{"formula": "ZnS", "case": "migration of the Al interstitial, zinc-blende, q = +3", "xc": "RPA+ on r2SCAN's orbitals", "remark": "In r2SCAN a form with the displaced host atom further from the guest, or the host further rearranged, lies up to 0.3 eV below the lowest compact form; this method missed its lab check", "three-dimensional diffusion barrier [eV]": 1.82}
{"formula": "SrSb2F12", "sg": "P-1", "case": "point defect H_i", "xc": "DD-RSH-CAM", "remark": "further charges may be stable", "(1+/1-) thermodynamic transition level above the valence band edge [eV]": 8.36, "(1+/1-) thermodynamic transition level below the conduction band edge [eV]": 3.19}
{"formula": "LiSr2Al(CN2)4(0 0 1) surface", "sg": "C2/c", "case": "outermost layer half a plane of N, subsurface C, from the bulk band edges", "xc": "HSE", "CBM depth below vacuum [eV]": 1.4}
{"formula": "Y2MnFe", "sg": "R3m", "xc": "r2SCAN+rVV10", "heat of formation [eV/atom]": 0.2}
{"formula": "tetragonal SrTiO3", "sg": "I4/mcm", "case": "point defect La_Sr", "xc": "HSE", "remark": "sensitive to the host's soft mode; the perfect host can distort, which the reference lacks", "total magnetic moment in charge state +1 [μ_B]": 0}
{"formula": "Nd2Co(SO4)2(TeO3)2(0 1 0) surface", "sg": "P-1", "case": "outermost layer O, subsurface O and O", "xc": "r2SCAN+U", "surface energy γ [J m-2]": 0.4}
{"formula": "LaFe4Al8(1 0 0) surface", "sg": "I4/mmm", "case": "outermost layer LaAl4, subsurface Al", "xc": "r²SCAN", "vacuum work function [eV]": 3.9}
{"formula": "Li3TlTiS4", "sg": "P-43m", "case": "point defect Mg_Li", "xc": "r2SCAN+rVV10 with HSE06 band edges", "PL FWHM (300 K, hole capture, initial charge 0) [eV]": 0.31}
{"formula": "Zn2BeO3", "sg": "Imm2", "case": "Zn-site vanadium", "xc": "HSE", "remark": "further charges may be stable", "(3+/2+) thermodynamic transition level above the valence band edge [eV]": 0.58, "(3+/2+) thermodynamic transition level below the conduction band edge [eV]": 2.99, "(2+/1+) thermodynamic transition level above the valence band edge [eV]": 1.36, "(2+/1+) thermodynamic transition level below the conduction band edge [eV]": 2.21}
{"formula": "orthorhombic perovskite BaTiO3", "case": "point defect F_O, 4e site at (0.5, 0.24, 0.27), most favorable growth conditions for the defect", "xc": "r2SCAN with HSE06 band edges", "remark": "further charges may be stable; By its imaginary polar vibration the perfect crystal would distort at 0 K, and these numbers are for the undistorted form", "charge-state +1 formation energy (EF at the VB maximum) [eV]": -3.35}
{"formula": "Ba2TiOF6", "sg": "Cc", "case": "S on F's site, site 4a at 0.06 0.41 0.18", "xc": "r2SCAN with HSE06 band edges", "remark": "further charges may be stable", "(3+/2+) thermodynamic transition level above the valence band edge [eV]": 2.02, "(3+/2+) thermodynamic transition level below the conduction band edge [eV]": 3.85, "(2+/1+) thermodynamic transition level above the valence band edge [eV]": 2.38, "(2+/1+) thermodynamic transition level below the conduction band edge [eV]": 3.48, "(1+/1-) thermodynamic transition level above the valence band edge [eV]": 3.56, "(1+/1-) thermodynamic transition level below the conduction band edge [eV]": 2.31}
{"formula": "CaCrO4", "sg": "I41/amd", "case": "self-trapped hole", "xc": "r²SCAN", "stabilisation energy of the self-trapped state [eV]": 0.40, "level energy relative to the VBM (E − E_VBM) [eV]": 1.04, "lattice distortion energy [eV]": 0.64}